Computed values

compound, space group, functional, result
scheelite-type praseodymium(III) arsenate, -, r²SCAN, n(Pr 5d) per atom summed over filled states 1.1; DOS-weighted average of E − E_VBM over occupied Pr 5d states -2.82 eV; n(As 4s) per atom summed over filled states 0.6; DOS-weighted average of E − E_VBM over occupied As 4s states -7.95 eV; n(As 4p) per atom summed over filled states 1.2; DOS-weighted average of E − E_VBM over occupied As 4p states -4.47 eV
RbPtAtO6, P312, r²SCAN, n(O 2p) per atom summed over filled states 4.8; DOS-weighted average of E − E_VBM over occupied O 2p states -2.82 eV
Hf3Zr3In2, Pmmm, r²SCAN, n(In 5p) per atom summed over filled states 2.5; normalized first moment of the occupied In 5p projected density of states about EF -2.53 eV
EuTl2Cl8, "P2/c, monoclinic", r2SCAN+rVV10, n(Tl 6s) per atom summed over filled states 1.1; normalized first moment of the occupied Tl 6s projected density of states about EF -7.36 eV; n(Tl 6p) per atom summed over filled states 1.2; n(Eu 5d) per atom summed over filled states 1.3; n(Eu 4f) per atom summed over filled states 6.7; normalized first moment of the occupied Eu 4f projected density of states about EF -0.24 eV
GaIn2F5, "P4/mmm, tetragonal", r²SCAN, n(Ga 4p) per atom summed over filled states 0.6; DOS-weighted average of E − E_VBM over occupied Ga 4p states -5.30 eV; n(F 2p) per atom summed over filled states 5.6; DOS-weighted average of E − E_VBM over occupied F 2p states -3.90 eV
Bi4CuNi2, "Cmcm, orthorhombic", r2SCAN+rVV10, n(Bi 6p) per atom summed over filled states 3.2; normalized first moment of the occupied Bi 6p projected density of states about EF -3.26 eV
C6H8N2O6, "C2/c, monoclinic", r2SCAN+rVV10, n(C 2p) per atom summed over filled states 2.3; DOS-weighted average of E − E_VBM over occupied C 2p states -5.33 eV; n(H 1s) per atom summed over filled states 0.5; DOS-weighted average of E − E_VBM over occupied H 1s states -6.41 eV; n(O 2p) per atom summed over filled states 4.8; DOS-weighted average of E − E_VBM over occupied O 2p states -3.44 eV
Ga2Fe2La2C, "C2/m, monoclinic", r²SCAN, n(La 5d) per atom summed over filled states 2.1; normalized first moment of the occupied La 5d projected density of states about EF -2.33 eV; n(La 4f) per atom summed over filled states 0.2; normalized first moment of the occupied La 4f projected density of states about EF -1.65 eV; n(Fe 3d) per atom summed over filled states 6.6; normalized first moment of the occupied Fe 3d projected density of states about EF -2.53 eV
GaAg2BSe4, "I-4, tetragonal", r²SCAN, n(Ag 4d) per atom summed over filled states 9.9; DOS-weighted average of E − E_VBM over occupied Ag 4d states -3.33 eV; n(Ga 4s) per atom summed over filled states 1.1; DOS-weighted average of E − E_VBM over occupied Ga 4s states -7.47 eV; n(Ga 4p) per atom summed over filled states 1.7; n(B 2p) per atom summed over filled states 2.3
SnAl3Au4La2, "P-4m2, tetragonal", r²SCAN, n(Al 3p) per atom summed over filled states 2.3; normalized first moment of the occupied Al 3p projected density of states about EF -3.03 eV; n(Sn 5s) per atom summed over filled states 1.4; normalized first moment of the occupied Sn 5s projected density of states about EF -7.97 eV; n(Sn 5p) per atom summed over filled states 2.9; normalized first moment of the occupied Sn 5p projected density of states about EF -3.55 eV
Co4GeAs3, Pm, r²SCAN, n(As 4s) per atom summed over filled states 1.6; normalized first moment of the occupied As 4s projected density of states about EF -12.17 eV; n(As 4p) per atom summed over filled states 3.5; normalized first moment of the occupied As 4p projected density of states about EF -4.81 eV
Nb3AsP6O24, "R3, rhombohedral", r²SCAN, n(P 3p) per atom summed over filled states 1.0; DOS-weighted average of E − E_VBM over occupied P 3p states -6.22 eV; n(O 2p) per atom summed over filled states 5.0; DOS-weighted average of E − E_VBM over occupied O 2p states -4.01 eV
La5AgPb3, P63/mcm, r²SCAN, n(Pb 6s) per atom summed over filled states 1.5; normalized first moment of the occupied Pb 6s projected density of states about EF -8.23 eV; n(Pb 6p) per atom summed over filled states 3.0; normalized first moment of the occupied Pb 6p projected density of states about EF -1.41 eV
Pt4SrSi4, "I422, tetragonal", r²SCAN, n(Pt 5d) per atom summed over filled states 9.0; normalized first moment of the occupied Pt 5d projected density of states about EF -4.83 eV; n(Si 3p) per atom summed over filled states 2.9; normalized first moment of the occupied Si 3p projected density of states about EF -5.11 eV
Zr2TiSnO8, P2, r²SCAN, n(Zr 4d) per atom summed over filled states 1.7; DOS-weighted average of E − E_VBM over occupied Zr 4d states -3.00 eV; n(Ti 3d) per atom summed over filled states 1.9; DOS-weighted average of E − E_VBM over occupied Ti 3d states -2.81 eV; n(Sn 5s) per atom summed over filled states 0.6; DOS-weighted average of E − E_VBM over occupied Sn 5s states -6.19 eV
CoZn2Ga, Pmmn, r²SCAN, n(Ga 4p) per atom summed over filled states 3.1; normalized first moment of the occupied Ga 4p projected density of states about EF -4.42 eV
La4Co3Cu, Pmm2, r²SCAN, n(La 5d) per atom summed over filled states 2.4; normalized first moment of the occupied La 5d projected density of states about EF -1.94 eV; n(La 4f) per atom summed over filled states 0.2; normalized first moment of the occupied La 4f projected density of states about EF -1.53 eV; n(Co 3d) per atom summed over filled states 7.9; normalized first moment of the occupied Co 3d projected density of states about EF -1.86 eV
YbHCl, P4/nmm, r²SCAN, n(Yb 5d) per atom summed over filled states 1.2; DOS-weighted average of E − E_VBM over occupied Yb 5d states -5.72 eV; n(Yb 4f) per atom summed over filled states 13.9; DOS-weighted average of E − E_VBM over occupied Yb 4f states -0.09 eV; n(H 1s) per atom summed over filled states 1.1; DOS-weighted average of E − E_VBM over occupied H 1s states -5.01 eV
Ni2BaP2, "Fddd, orthorhombic", r²SCAN, n(Ba 5p) per atom summed over filled states 6.0; normalized first moment of the occupied Ba 5p projected density of states about EF -13.29 eV; n(Ni 3d) per atom summed over filled states 8.9; normalized first moment of the occupied Ni 3d projected density of states about EF -2.43 eV; n(P 3p) per atom summed over filled states 4.1; normalized first moment of the occupied P 3p projected density of states about EF -3.87 eV
BaGeMoO5, "C2/c, monoclinic", r2SCAN+U, n(Mo 4d) per atom summed over filled states 3.8; DOS-weighted average of E − E_VBM over occupied Mo 4d states -4.11 eV; n(O 2p) per atom summed over filled states 5.1; DOS-weighted average of E − E_VBM over occupied O 2p states -4.08 eV
Au2Pd3Zr2, "C2/m, monoclinic", r²SCAN, n(Zr 4d) per atom summed over filled states 3.0; normalized first moment of the occupied Zr 4d projected density of states about EF -3.11 eV; n(Pd 4d) per atom summed over filled states 9.3; normalized first moment of the occupied Pd 4d projected density of states about EF -3.54 eV; n(Au 5d) per atom summed over filled states 9.6; normalized first moment of the occupied Au 5d projected density of states about EF -5.27 eV
YNiAl4Ge2, R-3m, r²SCAN, n(Y 4d) per atom summed over filled states 2.0; normalized first moment of the occupied Y 4d projected density of states about EF -2.75 eV; n(Ni 3d) per atom summed over filled states 8.9; normalized first moment of the occupied Ni 3d projected density of states about EF -2.48 eV; n(Al 3p) per atom summed over filled states 2.0; normalized first moment of the occupied Al 3p projected density of states about EF -3.90 eV
Ga7Pd5La, "Imm2, orthorhombic", r²SCAN, n(La 5d) per atom summed over filled states 2.2; normalized first moment of the occupied La 5d projected density of states about EF -2.80 eV; n(La 4f) per atom summed over filled states 0.2; normalized first moment of the occupied La 4f projected density of states about EF -2.19 eV; n(Pd 4d) per atom summed over filled states 9.2; normalized first moment of the occupied Pd 4d projected density of states about EF -3.52 eV
Al8Fe4Zr, "I4/mmm, tetragonal", r²SCAN, n(Zr 4d) per atom summed over filled states 3.2; normalized first moment of the occupied Zr 4d projected density of states about EF -2.28 eV; n(Fe 3d) per atom summed over filled states 7.0; normalized first moment of the occupied Fe 3d projected density of states about EF -2.30 eV; n(Al 3p) per atom summed over filled states 2.3; normalized first moment of the occupied Al 3p projected density of states about EF -3.98 eV
Fe7Ti4Ge6, "Im-3m, cubic", r²SCAN, n(Ti 3d) per atom summed over filled states 3.0; normalized first moment of the occupied Ti 3d projected density of states about EF -1.98 eV; n(Fe 3d) per atom summed over filled states 6.8; normalized first moment of the occupied Fe 3d projected density of states about EF -2.45 eV; n(Ge 4s) per atom summed over filled states 1.4; normalized first moment of the occupied Ge 4s projected density of states about EF -9.40 eV
MnPt4, C2/m, r²SCAN, n(Mn 3d) per atom summed over filled states 5.5; normalized first moment of the occupied Mn 3d projected density of states about EF -2.89 eV; n(Pt 5d) per atom summed over filled states 9.0; normalized first moment of the occupied Pt 5d projected density of states about EF -3.42 eV
V3B4, "Immm, orthorhombic", r²SCAN, n(V 3d) per atom summed over filled states 3.9; normalized first moment of the occupied V 3d projected density of states about EF -2.90 eV; n(B 2p) per atom summed over filled states 2.6; normalized first moment of the occupied B 2p projected density of states about EF -5.42 eV
C21H14O5, "P-1, triclinic", r2SCAN+rVV10, n(C 2p) per atom summed over filled states 2.6; DOS-weighted average of E − E_VBM over occupied C 2p states -5.00 eV; n(H 1s) per atom summed over filled states 0.7; DOS-weighted average of E − E_VBM over occupied H 1s states -5.13 eV; n(O 2p) per atom summed over filled states 4.3; DOS-weighted average of E − E_VBM over occupied O 2p states -4.50 eV
Pd5TiGe, "P4/mmm, tetragonal", r²SCAN, n(Ge 4p) per atom summed over filled states 2.8; normalized first moment of the occupied Ge 4p projected density of states about EF -4.44 eV
Sn3AuNb12, "Pmmm, orthorhombic", r²SCAN, n(Nb 4d) per atom summed over filled states 4.3; normalized first moment of the occupied Nb 4d projected density of states about EF -1.87 eV; n(Au 5d) per atom summed over filled states 9.4; normalized first moment of the occupied Au 5d projected density of states about EF -5.63 eV; n(Sn 5s) per atom summed over filled states 1.2; normalized first moment of the occupied Sn 5s projected density of states about EF -8.43 eV
Li2NiSn(PO4)2, P21/m, r2SCAN+U, n(P 3p) per atom summed over filled states 1.1; DOS-weighted average of E − E_VBM over occupied P 3p states -6.42 eV; n(O 2p) per atom summed over filled states 5.1; DOS-weighted average of E − E_VBM over occupied O 2p states -4.23 eV
Ru5Zr2HfB2, "P4/mbm, tetragonal", r²SCAN, n(Hf 5d) per atom summed over filled states 2.9; normalized first moment of the occupied Hf 5d projected density of states about EF -2.40 eV; n(Zr 4d) per atom summed over filled states 2.8; normalized first moment of the occupied Zr 4d projected density of states about EF -2.43 eV; n(Ru 4d) per atom summed over filled states 7.3; normalized first moment of the occupied Ru 4d projected density of states about EF -2.47 eV